First-principles data

CH2CH2CH2CH2CHCH ring adsorbed on Mo(321); rev-vdW-DF2; minimum bond length from adsorbed-species carbon to surface molybdenum 2.17 Å; minimum bond length from adsorbed-species hydrogen to surface molybdenum 2.14 Å; maximum C-C bond length within the adsorbate 1.53 Å; intra-adsorbate C–H bond length 1.15 Å